formula & system & method & remark & mean tilt angle θ of the tails relative to the surface normal [deg] \\
\hline
bare (0001)-oriented α-Al$_{2}$O$_{3}$ substrate & ordered monolayer of the phosphonic acid C12H11O3P (R-PO(OH)2 → RPO3H* + H*, R = biphenyl-4-yl, H* on a surface anion), surface density 3.41 molecules per nm², 2 in each cell & rev-vdW-DF2 & this kind of calculation missed its lab check; such tilts were far too large; protons moved, so the layer isn't quite the equation's product; includes a rearrangement of the surface & 34 \\
bare (001) surface of the monoclinic polymorph of HfO$_{2}$ & ordered monolayer of the amine C10H6F17N (R-NH2 → RNH2*, R = 1H,1H,2H,2H-perfluorodecyl), surface density 2.53 molecules per nm², 2 in each cell & rev-vdW-DF2 & this kind of calculation missed its lab check; such tilts were far too large; includes a rearrangement of the surface & 48.5 \\
adsorbate-free Cu(100) surface & ordered monolayer of the thiol C6H6S (R-SH → RS* + ½ H2, R = phenyl), surface density 3.94 molecules per nm², 2 in each cell & rev-vdW-DF2 & this kind of calculation missed its lab check; without the metal adatoms that real thiolates bind; such tilts were far too large & 11 \\
unmodified Cu$_{2}$O (111) surface & ordered monolayer of the phosphonic acid C11H23O3P (R-PO(OH)2 → RPO3H* + H*, R = undec-10-enyl, H* on a surface anion), surface density 4.84 molecules per nm², 3 in each cell & rev-vdW-DF2 & this kind of calculation missed its lab check; such tilts were far too large; a non-stoichiometric surface may be more stable; not every molecule is bonded to the surface; protons moved, so the layer isn't quite the equation's product; includes a rearrangement of the surface & 33.3 \\
bare (001) surface of the monoclinic polymorph of WO$_{3}$ & ordered monolayer of the phosphonic acid C12H24F3O3P (R-PO(OH)2 → RPO3H* + H*, R = 12,12,12-trifluorododecyl, H* on a surface anion), surface density 3.69 molecules per nm², 2 in each cell & rev-vdW-DF2 & this kind of calculation missed its lab check; such tilts were far too large; protons moved, so the layer isn't quite the equation's product & 49 \\
unmodified TiN (100) surface & ordered monolayer of the phosphonic acid C8H19O3P (R-PO(OH)2 → RPO3H* + ½ H2, R = octyl), surface density 4.48 molecules per nm², 2 in each cell & rev-vdW-DF2 & this kind of calculation missed its lab check; such tilts were far too large & 38.5 \\
TiO$_{2}$(101) (anatase, clean surface) & ordered monolayer of the phosphonic acid C12H11O3P (R-PO(OH)2 → RPO3H* + H*, R = biphenyl-4-yl, H* on a surface anion), surface density 5.17 molecules per nm², 2 in each cell & rev-vdW-DF2 & this kind of calculation missed its lab check; such tilts were far too large; not every molecule is bonded to the surface; protons moved, so the layer isn't quite the equation's product & 9.5 \\
adsorbate-free Mo(110) surface & ordered monolayer of the thiol C12H23F3S (R-SH → RS* + ½ H2, R = 12,12,12-trifluorododecyl), surface density 4.09 molecules per nm², 2 in each cell & rev-vdW-DF2 & this kind of calculation missed its lab check; such tilts were far too large & 43 \\
bare Co(0001) & ordered monolayer of the carboxylic acid C7H6O2 (R-COOH → RCOO* + ½ H2, R = phenyl), 3.81 molecules per nm², 2 per cell & rev-vdW-DF2 & this kind of calculation missed its lab check; such tilts were far too large & 10 \\
H-passivated Si(111) surface with one H per top-layer Si & ordered monolayer of the alkyne C10H18 (Si-H* + R-C≡CH → Si-CH=CHR*, R = octyl), surface density 3.91 molecules per nm², 2 in each cell & rev-vdW-DF2 & this kind of calculation missed its lab check; such tilts were far too large & 48.5 \\
bare Ta(110) & ordered monolayer of the phosphonic acid C6H7O3P (R-PO(OH)2 → RPO3H* + ½ H2, R = phenyl), 3.72 molecules per nm², 2 per cell & rev-vdW-DF2 & this kind of calculation missed its lab check; such tilts were far too large & 31.5 \\
bare ($\bar{1}$11) surface of the monoclinic polymorph of ZrO$_{2}$ & ordered monolayer of the carboxylic acid C9H18O2 (R-COOH → RCOO* + H*, R = octyl, H* on a surface anion), surface density 4.51 molecules per nm², 2 in each cell & rev-vdW-DF2 & this kind of calculation missed its lab check; such tilts were far too large & 43.5 \\
adsorbate-free Ru(0001) surface & ordered monolayer of the thiol C4H10S (R-SH → RS* + ½ H2, R = butyl), surface density 4.54 molecules per nm², 2 in each cell & rev-vdW-DF2 & this kind of calculation missed its lab check; such tilts were far too large & 50.5 \\
adsorbate-free Au(111) surface & ordered monolayer of the alkyne C20H38 (R-C≡CH → RCC* + ½ H2, R = octadecyl), surface density 5.49 molecules per nm², 2 in each cell & rev-vdW-DF2 & this kind of calculation missed its lab check; such tilts were far too large; without the herringbone reconstruction & 19.5 \\